Computed values

Task: estimate the ωB97X-D3(BJ) result for the TS of the ligand exchange AlF3(g) + BBr3(g) → AlBrF2(g) + BBr2F(g) (2-step reaction in the singlet state, step 2).
Answer: Al–F distance (bond broken in the reaction) 1.88 Å, Mayer bond order for the aluminum–fluorine bond that undergoes cleavage in the reaction 0.49, B–Br distance (bond broken in the reaction) 2.45 Å, Mayer bond order for the boron–bromine bond that undergoes cleavage in the reaction 0.47, distance between the Al and Br atoms that become bonded in the reaction 2.31 Å and Al–Br Mayer BO (bond made in the reaction) 0.90

Q: What does ωB97X-D3(BJ) give for the product complex for the gas-phase ligand-exchange reaction ReF6 + Al(CH3)2Cl → ReClF5 + Al(CH3)2F (total electron spin 1/2)?
A: The distance between the Al and F atoms that become bonded in the reaction is 1.83 Å and the Al–F Mayer BO (bond made in the reaction) is 0.55.